| Crystal | System | Theory | SiH height at 66.26 fs relative to its initial position [Å] | SiH height at 81.82 fs relative to its initial position [Å] | SiH height at 100.91 fs relative to its initial position [Å] |
|---|---|---|---|---|---|
| Si(110) with a monolayer of H in on-top sites (one per top-layer Si) | recoil ejection of SiH from the surface, kick 25° from the outward normal at a random open azimuth to the group SiH as a whole, which has 3 Si-Si bonds to the surface and whose Si lies 1.22 Å below the highest atom, 1.25 nm² cell at 0 K, one trajectory after a recoil of 11.61 eV | r²SCAN molecular dynamics | 3.50 | 4.00 | 4.52 |